Computed values

ZB InP
functional: r2SCAN+rVV10 and r2SCAN
maximum longitudinal piezoelectric coefficient e_33*: 0.04 C/m²
maximum longitudinal piezoelectric strain constant: 0.5 pC/N
largest shear piezoelectric modulus d: 0.8 pC/N
hydrostatic piezoelectric strain coefficient (magnitude): 0.0 pC/N
largest longitudinal piezoelectric voltage constant: 4.3 mV m/N
largest squared electromechanical coupling coefficient for thickness vibration: 0.0 %